Calculated properties

Compound  Space group  Method  Hole effective mass (harmonic mean over directions) [m_0]
trigonal SnGe4Si  P3m1  MGGAC  0.152